alpha-quartz SiO2, P_Si–Mg_Si complex | HSE06 (remark: the host may rearrange around Mg_Si–P_Si(+1)) | total magnetic moment in charge state +1 0 μB
zinc-blende MgSe (F-43m, No. 216) | r²SCAN+rVV10 with HSE06 band edges | p-type Fermi-level pinning energy relative to the valence band maximum 0.36 eV | depth of the n-type pinning level below EC -0.71 eV